{"formula": "Fe5CoNi4(101) surface", "sg": "P4/m, No. 83", "case": "film thickness 8.9 Å", "xc": "DFT-r2SCAN", "γ_surf [J/m²]": 2.68}
{"formula": "MgZr2Ir3(110) surface", "sg": "P4/mmm, No. 123", "case": "film thickness 9.3 Å", "xc": "DFT-HSE06", "remark": "doubtful: it includes the strain energy of another functional's geometry", "γ_surf [J/m²]": 1.63}
{"formula": "V2PtSi2(100) surface", "sg": "P4/mbm, No. 127", "case": "film thickness 12.4 Å", "xc": "DFT-PBEsol", "γ_surf [J/m²]": 2.47}
{"formula": "Y3Rh2Sn", "sg": "P4/mmm", "case": "(101) surface, 9.7 Å film", "xc": "DFT-PBEsol", "γ_surf [J/m²]": 1.48}
{"formula": "Ti5Mn4Co(110) surface", "sg": "P4/mmm, No. 123", "case": "film thickness 6.2 Å", "xc": "r²SCAN+rVV10", "remark": "doubtful: it includes the strain energy of another functional's geometry", "γ_surf [J/m²]": 2.33}
{"formula": "Na6AsBi(11-20) surface", "sg": "P-6m2, No. 187", "case": "film thickness 10.5 Å", "xc": "optPBE-vdW", "remark": "doubtful: it includes the strain energy of another functional's geometry", "γ_surf [J/m²]": 0.39}
{"formula": "Ba6IrO2", "sg": "C2/m", "case": "(010) surface, 8.7 Å film", "xc": "SOGGA", "remark": "doubtful: it includes the strain energy of another functional's geometry", "γ_surf [J/m²]": 0.37}
{"formula": "WPd2(100) surface", "sg": "Immm, No. 71", "case": "film thickness 4.1 Å", "xc": "PET-OMat-S (machine-learned potential)", "γ_surf [J/m²]": 2.19}
{"formula": "SrZn2Sn2(100) surface", "sg": "P21/m, No. 11", "case": "film thickness 14.0 Å", "xc": "HSEsol", "remark": "doubtful: it includes the strain energy of another functional's geometry", "γ_surf [J/m²]": 0.69}
{"formula": "Ca5ZnIn4(110) surface", "sg": "P4/mmm, No. 123", "case": "film thickness 10.7 Å", "xc": "PET-OMat-S (machine-learned potential)", "remark": "doubtful: the cells may differ in a second way, such as a distortion that only some of them made, so their differences needn't come from the stated change", "γ_surf [J/m²]": 0.53}
{"formula": "distrontium silicate (Sr2SiO4)", "sg": "P21/m, No. 11", "case": "(010) face, film thickness 14.2 Å", "xc": "SevenNet-l3i5 (machine-learned potential)", "γ_surf [J/m²]": 0.59}
{"formula": "La3In2(010) surface", "sg": "Immm, No. 71", "case": "film thickness 3.7 Å", "xc": "MACE-MPA-0 (machine-learned potential)", "γ_surf [J/m²]": 0.93}